Simulation summary

LAK predicts that Ni5Ga3 (space group Cmmm) (with the a axis shorter than b) (remark: not checked against measurements) has a specific Sharvin conductance, (001) plane of 0.582 ×10¹⁵ S/m², a specific Sharvin conductance, (100) plane of 0.643 ×10¹⁵ S/m², a specific Sharvin conductance, (010) plane of 0.466 ×10¹⁵ S/m², a specific Sharvin conductance, (110) plane of 0.561 ×10¹⁵ S/m², a specific Sharvin conductance, (101) plane of 0.587 ×10¹⁵ S/m² and a specific Sharvin conductance, (011) plane of 0.570 ×10¹⁵ S/m².

GGA-PBEsol predicts that Ni3Sn-type La3Al (space group #194) (r²SCAN geometry) has a specific Sharvin conductance, (0001) plane of 0.401 ×10¹⁵ S/m², a specific Sharvin conductance, (10-10) plane of 0.532 ×10¹⁵ S/m², a specific Sharvin conductance, (11-20) plane of 0.531 ×10¹⁵ S/m² and a specific Sharvin conductance, (10-11) plane of 0.486 ×10¹⁵ S/m².

r²SCAN predicts that low-temperature covellite (cupric sulfide) (crystal structure from r²SCAN, cell edges a, b, c in order of increasing length) has a specific Sharvin conductance, (111) plane of 0.412 ×10¹⁵ S/m².

LAK gives Ca2MgPt2 (space group #71) (crystal structure from r²SCAN, cell edges a, b, c in order of increasing length) a specific Sharvin conductance, (001) plane of 0.384 ×10¹⁵ S/m², a specific Sharvin conductance, (100) plane of 0.524 ×10¹⁵ S/m², a specific Sharvin conductance, (010) plane of 0.554 ×10¹⁵ S/m², a specific Sharvin conductance, (110) plane of 0.548 ×10¹⁵ S/m², a specific Sharvin conductance, (101) plane of 0.527 ×10¹⁵ S/m² and a specific Sharvin conductance, (011) plane of 0.523 ×10¹⁵ S/m².

r²SCAN predicts that Ca3Ir4Si4 (space group #217) (r²SCAN geometry) has a specific Sharvin conductance, (001) plane of 0.217 ×10¹⁵ S/m², a specific Sharvin conductance, (110) plane of 0.223 ×10¹⁵ S/m² and a specific Sharvin conductance, (111) plane of 0.230 ×10¹⁵ S/m².

r²SCAN gives IrGa2 (space group #63) (r2SCAN-optimized geometry with lattice parameters a < c < b) a specific Sharvin conductance, (111) plane of 0.535 ×10¹⁵ S/m².

GGA-PBEsol gives CaAuCd (space group Pnma) (r2SCAN structure, axes b < a < c) a specific Sharvin conductance, (001) plane of 0.425 ×10¹⁵ S/m², a specific Sharvin conductance, (100) plane of 0.401 ×10¹⁵ S/m², a specific Sharvin conductance, (010) plane of 0.462 ×10¹⁵ S/m², a specific Sharvin conductance, (110) plane of 0.485 ×10¹⁵ S/m², a specific Sharvin conductance, (101) plane of 0.416 ×10¹⁵ S/m² and a specific Sharvin conductance, (011) plane of 0.479 ×10¹⁵ S/m².

HSE gives Li2Ca (space group Fd-3m) (r2SCAN structure) a specific Sharvin conductance, (001) plane of 0.697 ×10¹⁵ S/m², a specific Sharvin conductance, (110) plane of 0.698 ×10¹⁵ S/m² and a specific Sharvin conductance, (111) plane of 0.685 ×10¹⁵ S/m².

GGA-PBEsol predicts that YZn12 (space group #139) (r²SCAN geometry) has a specific Sharvin conductance, (001) plane of 0.586 ×10¹⁵ S/m², a specific Sharvin conductance, (100) plane of 0.391 ×10¹⁵ S/m², a specific Sharvin conductance, (110) plane of 0.410 ×10¹⁵ S/m², a specific Sharvin conductance, (101) plane of 0.545 ×10¹⁵ S/m² and a specific Sharvin conductance, (111) plane of 0.520 ×10¹⁵ S/m².

GGA-PBEsol predicts that TaPt3 (space group #59) (r2SCAN-optimized geometry with lattice parameters a < c < b) has a specific Sharvin conductance, (001) plane of 0.294 ×10¹⁵ S/m², a specific Sharvin conductance, (100) plane of 0.541 ×10¹⁵ S/m², a specific Sharvin conductance, (010) plane of 0.560 ×10¹⁵ S/m², a specific Sharvin conductance, (110) plane of 0.533 ×10¹⁵ S/m², a specific Sharvin conductance, (101) plane of 0.471 ×10¹⁵ S/m² and a specific Sharvin conductance, (011) plane of 0.448 ×10¹⁵ S/m².

LAK predicts that Zr5Pd9P7 (space group #38) (r2SCAN-optimized geometry with lattice parameters a < c < b) has a specific Sharvin conductance, (001) plane of 0.151 ×10¹⁵ S/m², a specific Sharvin conductance, (100) plane of 0.132 ×10¹⁵ S/m², a specific Sharvin conductance, (010) plane of 0.105 ×10¹⁵ S/m², a specific Sharvin conductance, (110) plane of 0.132 ×10¹⁵ S/m², a specific Sharvin conductance, (101) plane of 0.151 ×10¹⁵ S/m² and a specific Sharvin conductance, (011) plane of 0.151 ×10¹⁵ S/m².

GGA-PBEsol gives skutterudite nickel triphosphide (r²SCAN geometry) a specific Sharvin conductance, (001) plane of 0.351 ×10¹⁵ S/m², a specific Sharvin conductance, (110) plane of 0.371 ×10¹⁵ S/m² and a specific Sharvin conductance, (111) plane of 0.375 ×10¹⁵ S/m².

r²SCAN predicts that NaTl-type LiZn (remark: not checked against measurements) has a specific Sharvin conductance, (001) plane of 0.894 ×10¹⁵ S/m², a specific Sharvin conductance, (110) plane of 0.868 ×10¹⁵ S/m², a specific Sharvin conductance, (111) plane of 0.895 ×10¹⁵ S/m² and a mean ballistic G/A, averaged over all planes of 0.885 ×10¹⁵ S/m².

r2SCAN with spin–orbit coupling gives Ta2Se8I (space group #97) (r²SCAN geometry) (remark: without dispersion, so weakly bound layers or chains may lie too far apart) a specific Sharvin conductance, (001) plane of 0.116 ×10¹⁵ S/m², a specific Sharvin conductance, (100) plane of 0.00992 ×10¹⁵ S/m², a specific Sharvin conductance, (110) plane of 0.0110 ×10¹⁵ S/m², a specific Sharvin conductance, (101) plane of 0.0700 ×10¹⁵ S/m² and a specific Sharvin conductance, (111) plane of 0.0547 ×10¹⁵ S/m².

HSE gives MgPd2 (space group #62) (DFT-r2SCAN optimised structure, b_0 < a_0 < c_0) a specific Sharvin conductance, (001) plane of 0.464 ×10¹⁵ S/m², a specific Sharvin conductance, (100) plane of 0.468 ×10¹⁵ S/m², a specific Sharvin conductance, (010) plane of 0.284 ×10¹⁵ S/m², a specific Sharvin conductance, (110) plane of 0.383 ×10¹⁵ S/m², a specific Sharvin conductance, (101) plane of 0.473 ×10¹⁵ S/m² and a specific Sharvin conductance, (011) plane of 0.336 ×10¹⁵ S/m².

GGA-PBEsol predicts that HgTl (space group #221) (r²SCAN geometry) has a specific Sharvin conductance, (001) plane of 0.810 ×10¹⁵ S/m², a specific Sharvin conductance, (110) plane of 0.846 ×10¹⁵ S/m² and a specific Sharvin conductance, (111) plane of 0.847 ×10¹⁵ S/m².

r2SCAN with spin–orbit coupling gives Li2Ga (space group Cmcm) (r2SCAN structure, axes c < a < b) a specific Sharvin conductance, (111) plane of 0.492 ×10¹⁵ S/m².

r²SCAN gives SrIrIn2 (space group Cmcm) (r2SCAN structure, axes a < c < b) a specific Sharvin conductance, (001) plane of 0.463 ×10¹⁵ S/m², a specific Sharvin conductance, (100) plane of 0.511 ×10¹⁵ S/m², a specific Sharvin conductance, (010) plane of 0.257 ×10¹⁵ S/m², a specific Sharvin conductance, (110) plane of 0.488 ×10¹⁵ S/m², a specific Sharvin conductance, (101) plane of 0.502 ×10¹⁵ S/m² and a specific Sharvin conductance, (011) plane of 0.422 ×10¹⁵ S/m².

LAK predicts that LiIrIn2 (space group Fm-3m) (remark: not checked against measurements) has a specific Sharvin conductance, (001) plane of 0.775 ×10¹⁵ S/m², a specific Sharvin conductance, (110) plane of 0.760 ×10¹⁵ S/m², a specific Sharvin conductance, (111) plane of 0.769 ×10¹⁵ S/m² and a mean ballistic G/A, averaged over all planes of 0.768 ×10¹⁵ S/m².

r2SCAN with spin–orbit coupling gives MnP-type molybdenum monoarsenide (DFT-r2SCAN optimised structure, b_0 < a_0 < c_0) a specific Sharvin conductance, (111) plane of 0.404 ×10¹⁵ S/m².

HSE gives copper (Cu) (remark: not checked against measurements) a specific Sharvin conductance, (001) plane of 1.09 ×10¹⁵ S/m², a specific Sharvin conductance, (110) plane of 1.17 ×10¹⁵ S/m², a specific Sharvin conductance, (111) plane of 1.13 ×10¹⁵ S/m² and a mean ballistic G/A, averaged over all planes of 1.14 ×10¹⁵ S/m².

GGA-PBEsol predicts that Y3Au2 (space group #127) (r²SCAN geometry) has a specific Sharvin conductance, (001) plane of 0.376 ×10¹⁵ S/m², a specific Sharvin conductance, (100) plane of 0.315 ×10¹⁵ S/m², a specific Sharvin conductance, (110) plane of 0.300 ×10¹⁵ S/m², a specific Sharvin conductance, (101) plane of 0.374 ×10¹⁵ S/m² and a specific Sharvin conductance, (111) plane of 0.368 ×10¹⁵ S/m².

r2SCAN with spin–orbit coupling predicts that B2 ScCu (space group Pm-3m) (remark: not checked against measurements) has a specific Sharvin conductance, (001) plane of 0.727 ×10¹⁵ S/m², a specific Sharvin conductance, (110) plane of 0.807 ×10¹⁵ S/m², a specific Sharvin conductance, (111) plane of 0.834 ×10¹⁵ S/m² and a mean ballistic G/A, averaged over all planes of 0.803 ×10¹⁵ S/m².

r2SCAN with spin–orbit coupling gives CrB-type niobium monoboride (remark: not checked against measurements) a specific Sharvin conductance, (001) plane of 0.563 ×10¹⁵ S/m², a specific Sharvin conductance, (100) plane of 0.442 ×10¹⁵ S/m², a specific Sharvin conductance, (010) plane of 0.553 ×10¹⁵ S/m², a specific Sharvin conductance, (110) plane of 0.457 ×10¹⁵ S/m², a specific Sharvin conductance, (101) plane of 0.493 ×10¹⁵ S/m² and a specific Sharvin conductance, (011) plane of 0.563 ×10¹⁵ S/m².